DFT results

BaAl2P2 in P63/mmc, Ge substituting for P, 6.25% Ge by DFT (PBEsol) -> electronic DOS in a window of about ±0.4 eV centered on the Fermi energy 0.158 states/eV per atom
ordered Hf₀.₇₅Ti₀.₂₅C in Pm3̄m, N_{C} center (next to 4 Hf and 2 Ti), 1 of 16 replaced by DFT (r2SCAN) -> substitutional energy -2.28 eV